Computed values

Q: What does DFT-r2SCAN give for HfNiZn2 (space group Cmcm)?
A: The nearest neighbours (Ni–Zn) is 2.42 Å and the nearest neighbours (Hf–Ni) is 2.58 Å.

Q: What does DFT-r2SCAN give for intermetallic Sc3Ni7Ga2 (space group R-3m)?
A: The resistivity times mean free path along worst axis is 20.7 ×10⁻¹⁶ Ω m².

Q: What does r2SCAN+rVV10 give for C11H22INO2 (space group P2_1)?
A: The mean Bader basin volume (C) is 7.7 Å³, the mean Bader basin volume (H) is 6.1 Å³, the mean Bader basin volume (O) is 16.1 Å³, the mean Bader basin volume (N) is 7.2 Å³ and the mean Bader basin volume (I) is 57.8 Å³.

Q: What does DFT-r2SCAN give for La4RhSn2 (space group P21/m)?
A: The nearest neighbours (La–Rh) is 2.55 Å, the nearest neighbours (Rh–Sn) is 2.68 Å and the nearest neighbours (La–Sn) is 3.34 Å.